Simulation summary

Crystal & Symmetry & System & Functional & Remark & Result \\
\hline
α-cristobalite SiO2(101) with 4.9 F per nm² & - & ligand transfer F* + Ga(CH3)3 → CH3* + GaF(CH3)2, which hands CH3 to a top Si atom (originally bonded to 3 O and 1 F), 1.63 nm² cell & HSE06-D3(BJ)//r2SCAN+rVV10 & not checked against measurements & initial-state adsorption energy E_ads (negative values indicate binding) -0.42 eV; overall reaction energy, separated reactants to separated products -0.01 eV; energy of reaction from the isolated reactants to the adsorbed products, without desorption -0.34 eV; desorption energy (E_des) of the gas-phase product 0.33 eV \\
bare Ru(0001) & - & surface Ru atom (bonded to 9 Ru, and to Mo of the adsorbate; level with the adsorbate-free surface's top heavy atom) beside reacted MoOCl4 (split into ClMoO (on Ru) and 3 × Cl (on Ru)), coverage 0.99 per nm² & RPBE ΔSCF on r2SCAN+rVV10 geometries & its lab check passed, but had no case like this; other products may be lower & Ru 3d5/2 core-level binding energy relative to EF (calibrated against one experimental peak) 279.89 eV; Ru 3d5/2 binding energy shift relative to the substrate peak -0.10 eV \\
decomposition of adsorbed CH₃OH to adsorbed CH₃ and adsorbed OH on the W(110) surface & - & - & rev-vdW-DF2 & not checked against measurements & reaction energy relative to isolated adsorbed species, without coadsorbate interactions -1.84 eV \\
amorphous In-Ga-Zn oxide (In:Ga:Zn = 1:3:2) & - & O atom (bonded to 3 In and 1 Zn at 1.94 to 2.25 Å), defect-free, quenched sample 3 & r2SCAN meta-GGA & such values missed their lab check; a learned potential made the glass & ¹⁷O NMR quadrupolar coupling parameter C_Q 1.84 MHz; EFG tensor asymmetry 0.48 \\
formation of the ClOF⁺/O⁻ ion pair in electron collisions with free ClO₂F molecules & - & - & B2GP-PLYP-D3(BJ)//ωB97X-D3(BJ) & not checked against measurements & thermochemical reaction threshold ΔE(0 K) 12.38 eV \\
D022 NbPd₃ & - & orientation-averaged, single crystal, diffuse surface scattering (p = 0) & r2SCAN+SOC + a Boltzmann size-effect model & not checked against measurements; its bulk resistivity comes from a calculation that missed its lab check & resistivity of a 5 nm wide square wire at 295 K 44.2 micro-ohm cm; resistivity of a 10 nm wide square wire at 295 K 29.1 micro-ohm cm; resistivity of a 20 nm wide square wire at 295 K 21.4 micro-ohm cm; resistivity of a 50 nm wide square wire at 295 K 16.8 micro-ohm cm \\
B-Nb₂O₅ & C2/c, No. 15 & Cl on the O site, occupying 8f with 2 Nb neighbours at an average 1.94 Å & DD-RSH-CAM & a lower state may be missing; a further charge may be stable; this method missed its lab check & max. stable charge state q 1 e; lowest value of q among the stable charge states -1 e \\
Cu(111) (clean surface) & - & intact adsorbed SiH3(NiPr2), θ = 1.14 nm⁻² & r2SCAN on r2SCAN+rVV10 geometries & at best metastable, as a reacted form is lower & work function after adsorption 3.72 eV \\
the gas-phase reaction CpH → Cp + H & - & - & a collision-limit estimate on ωB97M(2)//PBE0-D3(BJ) with Lindemann falloff & not checked against measurements & log10 of the upper-bound first-order rate constant (s⁻¹) at 300 °C under 100 Pa of N₂ -14.3 \\
Si adatom on the Si-terminated (011) surface of MnP-type RhSi & - & bulk-terminated, minimum-surface-energy termination & r2SCAN + transition-state theory with r2SCAN vibrations & this method missed its lab check on pure metals' adatoms & log10 of the surface-defect hopping diffusivity in cm²/s at 300 °C, parallel to [100] -14.4; log10 of the mass-transfer surface diffusivity δs·Ds in cm^3/s along [100] at 100 °C, stoichiometric composition -34.1; log10 of the mass-transfer surface diffusivity δs·Ds in cm^3/s along [100] at 300 °C, stoichiometric composition -25.4; log10 of the mass-transfer surface diffusivity δs·Ds in cm^3/s along [100] at 400 °C, stoichiometric composition -23.0 \\
(001) surface of CuCl₂ & - & reaction Cu* + CH3CN(g) → Cu(CH3CN)* at a top Cu atom (originally bonded to 4 Cl), 1.67 nm² surface cell & RPBE//r2SCAN+rVV10 & not checked against measurements; a lower magnetic state may exist; a state may be metastable; another spin state is close in energy; includes a change of distant moments; its electronic state is in doubt & ligand-uptake reaction energy 0.31 eV \\
zinc-blende AlAs & F-43m & Si on Al's site, charge +1, no free-carrier scattering, 1e20 defects/cm³ & PBEsol (partly with r2SCAN force constants) + T-matrix and Boltzmann transport & the same calculation in r2SCAN missed its lab check on dopants that give free carriers; the defect's scattering is probably a little low & ⟨τph-def⁻¹⟩ at 0.5 THz 0.0023 ns⁻¹; ⟨τph-def⁻¹⟩ at 1 THz 0.045 ns⁻¹; ⟨τph-def⁻¹⟩ at 1.5 THz 0.36 ns⁻¹; ⟨τph-def⁻¹⟩ at 2 THz 3.6 ns⁻¹; ⟨τph-def⁻¹⟩ at 3 THz 27 ns⁻¹; ⟨τph-def⁻¹⟩ at 4 THz 41 ns⁻¹ \\
FSG (SiOF) with 7 at.% F (modeled as Si₃₆F₈O₆₈) & - & reaction Si-F + H2O → Si-OH + HF of one molecule with one Si-F bond, for a single 1.58 Å bond judged typical, the attacked silicon binding fluorine at 1.58 Å and three oxygen atoms at 1.60, 1.61 and 1.61 Å, the leaving fluorine binding 1 Si & r2SCAN+rVV10 & not checked against measurements; the glass is a bond-switching model & pre-reaction complex (PRC) formation energy from the free gas molecule and the empty glass host -0.07 eV \\
interstitial H at the asymmetric 52.2° grain boundary (3 -4 0)/(2 -11 10) (Σ75) in bcc Mo & - & site ranked 107 of 210 from the most stable by a learned potential, 0.67 solute atoms per nm² & r2SCAN meta-GGA & not checked against measurements & solute segregation energy with respect to the most stable solute site in bulk Mo (negative for attraction) -0.21 eV \\
amorphous Ga-Zn-O with Ga:Zn = 5:1 & - & metal with a share of the trapped electrons at an O vacancy (charge 0) & r2SCAN ΔSCF & not checked against measurements; a learned potential made the glass & mean Ga 2p core-level binding-energy shift over 14 Ga sites (relative to the Ga mean in the defect-free film) -0.28 eV; minimum Ga 2p core-level binding-energy shift over 14 Ga sites (relative to the Ga mean in the defect-free film) -0.66 eV; XPS binding-energy shift of Ga 2p from the gallium average in the defect-free film (highest value among 14 sites where the probed atom is Ga) 0.30 eV; dispersion (1 s.d.) of gallium 2p core-level shifts among the 14 such sites occupied by gallium 0.28 eV; mean Ga 2p core-level binding-energy shift over the 11 sites bonded to 3 O (relative to the Ga mean in the defect-free film) -0.35 eV; mean Ga 2p core-level binding-energy shift over the 3 sites bonded to 4 O (relative to the Ga mean in the defect-free film) -0.03 eV \\
2×1-reconstructed clean Si(001) & - & reaction H2O(g) → OH* + H* (dissociative adsorption) at the two atoms of one dimer (bare Si and bare Si), 2.36 nm² surface cell & RPBE//r2SCAN+rVV10 & r2SCAN+rVV10 missed its lab check on barriers & barrier height referenced to the adsorbed state 0.39 eV; ETS relative to separated reactants -0.06 eV; backward reaction barrier 2.01 eV \\
anatase TiO₂ & - & C-vacancy pair (C_O–Vac_O), in the most stable geometry along its diffusion pathway & HSE06 hybrid DFT & a rival form or path lies close; not checked against measurements & relaxation volume of the defect with charge 0 8.5 Å3 \\
N₂ as a molecular interstitial in a low-density model of amorphous InGaZnO₄ at 4.75 g/cm³ & - & 0 charge state, N₂ molecule, neither N coordinated to a metal cation & r2SCAN meta-GGA & a learned potential made the glass & bond length d(N-N) 1.093 Å; harmonic wavenumber of the highest localised defect vibration (host immobilised) 2423 1/cm; mean Bader atomic charge QB of the specified N atoms -0.01 e \\
gaseous butanol (BuOH) & - & O atom (bonded to H and C), gas phase, single molecule & r2SCAN ΔSCF on r2SCAN+rVV10 geometries & - & O 1s core ionization energy (vacuum-level reference, calibrated using one measured peak) 538.64 eV; O 1s chemical shift referenced to the oxygen atom bonded to 2 H in the free H₂O molecule -1.26 eV; O 1s initial-state shift vs. O bound to 2 H in H₂O(g) -0.18 eV; electronic relaxation part of the oxygen 1s XPS shift, referenced to O attached to 2 H in H₂O vapour -1.08 eV \\
substitutional Ti on Ru sites at the Σ3 (111)[11̄0] STGB in CsCl-structured RuAl & - & solute coverage of 1.62 nm⁻² & DFT (PBEsol) & not checked against measurements & lowest segregation energy relative to the same kind of site in bulk RuAl (negative if bound) -0.74 eV \\
monoclinic HfO₂ & P2₁/c, No. 14 & Cr on the Hf site, charge state -1, total spin 3/2, approximate point group C1 & HSE06 hybrid DFT & - & total spin-up minus spin-down population of the Cr atoms 2.89 electrons; total spin-up minus spin-down population of the Hf atoms 0.02 electrons; total spin-up minus spin-down population of the O atoms 0.09 electrons \\
aqueous conversion of [PbF(H2O)3]⁺ (distorted seesaw, singlet) to [PbF(H2O)5]⁺ (pentagonal pyramidal, singlet) & - & mass-balanced with liquid-phase water & r2SCAN-D4/SMD//B3LYP-D4 with no outer waters & not checked against measurements & standard ΔG at 25 °C 13.6 kJ mol⁻¹ \\
otherwise clean GaN(10-10) & - & band of the Ga-H stretch of GaH bonded to three N (one mode per cell) at the reacting site before the step H* + H* → H2(g) (at two bonded surface atoms (Ga-H and N-H)), 1.3 nm² cell & rev-vdW-DF2 & - & ⟨d⟩ of the stretching bonds 1.557 Å \\
Zn-doped monoclinic Hf₀.₅Zr₀.₅O₂ (P21/c) with Zn on 3.12% of cation sites and charge-compensating vacancies on 1.56% of O sites & - & lattice-matched to the polar phase's (001) plane under +2% biaxial strain, own minimum-energy orientation, cation disorder from a single Zr₁₆Hf₁₅ZnO₆₃ SQS & r2SCAN+rVV10 & - & effective coordination number (ECN) of O 3.4; average bond distance of O to its bonded neighbors 2.130 Å \\
w-AlN & - & Sr on the Al site, charge state -1, free-carrier scattering neglected, directionally averaged & PBEsol (partly with r2SCAN force constants) + T-matrix and Boltzmann transport & the same calculation in r2SCAN missed its lab check on dopants that give free carriers; the defect's scattering is probably a little low & lattice thermal conductivity (LTC) with 1 × 10^17 defects/cm^3 at room temperature 310 W/m·K; lattice thermal conductivity at room temperature for a defect concentration of 1 × 10¹⁸ cm⁻³ 292 W/m·K; phononic thermal conductivity at room temperature with 1 × 10¹⁹ defects per cubic centimetre 228 W/m·K; phononic thermal conductivity at room temperature with 1 × 10²⁰ defects per cubic centimeter 106 W/m·K; lattice thermal conductivity (LTC) with 1 × 10^21 defects/cm^3 at room temperature 30.0 W/m·K \\
β-Ga₂O₃ & C2/m, No. 12 & N-vacancy pair (N_O–Vac_Ga), charge +3, spin 1/2, on the Ga site with 4 O at a mean 1.84 Å and the O site with 3 Ga at a mean 1.91 Å, about Cs symmetry, nucleus: O with 3 Ga at 1.86 to 1.92 Å, 3.89 Å from the atom with the most spin & HSE06 hybrid DFT & - & atomic p spin population ρp (PAW sphere) 0.006 electrons \\
hydroxyl-terminated α-Al₂O₃(0001) (15.3 μ-OH/nm²) & - & band of the Al-O stretch of OH bonded to two Al (mixed with the motion of the slab's own bonds; one mode per cell) at the reacting site after the step O-H* + SiMe2(NMe2)2 → O-SiMe2(NMe2)* + HNMe2, cell area 1.4 nm² & rev-vdW-DF2 & such values missed their lab check in r2SCAN+rVV10; the product may have lower forms; less sure, as it couples to atoms that were held & band position (harmonic approximation) 644 1/cm \\
Cl/Al(110) with 13.3 Cl atoms nm⁻² adsorbed on the originally clean surface & - & 0.90 nm² surface cell & r2SCAN+rVV10 & a rebuilt layer, which a real surface needn't reach; from a provisional projection & initial-state average ICOHP of the back bonds to Al left unbroken, for surface Al that gains 1 added Cl neighbours -2.15 eV; final-state average ICOHP of the unbroken back bonds to Al of surface Al atoms having 1 added Cl neighbors -2.30 eV \\
gaseous NiCl2(thf) & - & thf: tetrahydrofuran & PBE0-D3(BJ) & - & EBS − ET (broken-symmetry singlet vs triplet) 54.0 kJ mol⁻¹ \\
one Mn atom on free-standing monolayer GaS with one S vacancy in the upper face & - & at the transition state for passing through & r2SCAN+rVV10 & - & out-of-plane position relative to the sheet center plane -1.57 Å; Mn Bader charge 0.87 e; local magnetic moment on the Mn atom from Hirshfeld partitioning 3.66 Bohr magnetons; net spin magnetization 3 Bohr magnetons; minimum Mn–S separation 2.24 Å; minimum Mn–Ga separation 2.41 Å \\
aqueous etching reaction in which HF acts with H₃PO₄ to split the Si–N bond of Si(OH)₃-NHSiH₃ (a model cluster for Si3N4) & - & 3 additional explicit water molecules, 1 M preassociated etchant, associative pathway & ωB97M-V/C-PCM//B3LYP-D4 & this method missed its lab check & Gibbs free energy of the reactant complex relative to the separated reactants at 25 °C 26.7 kJ mol⁻¹; Gibbs free energy change at 25 °C from the separated reactants to transition state 1 (Si-F bond-forming step) 49.1 kJ mol⁻¹; free energy of the adduct intermediate relative to the isolated reactants at 25 °C 2.7 kJ mol⁻¹; ΔGPC relative to isolated reactants (T = 25 °C) -47.9 kJ mol⁻¹ \\
epitaxial Al strained to the in-plane lattice of Fe(100) & - & 3 ML & r2SCAN+rVV10 & - & electronic work function (EWF) 4.32 eV; d_min(first layer–Fe_sub) 2.47 Å; atoms-in-molecules (AIM) charge per atom of the first layer 1.01 e; magnitude of the Hirshfeld spin population N↑ − N↓ per atom in the top layer 0.04 Bohr magnetons \\